DFT results

- Ti3TaC (C2/m), N substituting for C, 1 in 6: r²SCAN substitution energy -2.12 eV
- Nb3Co (Pm-3n), Ir substituting for Co, 1 in 8: PET-OMat-S (machine-learned potential) substitution energy -1.61 eV
- 1T-platinum(IV) sulfide, Sc_{Pt}, 1/9 substitution: vdW-DF3-opt1 substitution energy -2.59 eV
- trigonal palladium silicide (P31m, #157), Mn_{Pd} (11-fold site), 1/18 substitution: LDA (remark: doubtful: it includes the strain energy of another functional's geometry) substitution energy 1.66 eV
- orthorhombic ordered Zr₀.₁₂₅Ti₀.₈₇₅N (Cmmm, #65), O_{N} (site 1 of 3), 1/16 substitution: HSE06 (remark: doubtful: it includes the strain energy of another functional's geometry) substitution energy -1.58 eV
- orthorhombic TaW₃Mo₄ (Pmmm, #47), vanadium substituting for tungsten (site 2 of 2), 1/12 substitution: r²SCAN+SOC substitution energy -0.24 eV
- monoclinic MgInAlO₄ (Cm, #8), Si_{Al} (4-fold site), 1/4 substitution: SevenNet-l3i5 (machine-learned potential) substitution energy 1.89 eV
- hexagonal Zr₅CoPb₃ (P6₃/mcm, #193), Ni_{Co}, 1/4 substitution: r²SCAN (remark: doubtful: a missing or small moment may come from starting with too little spin, or none) substitution energy -0.37 eV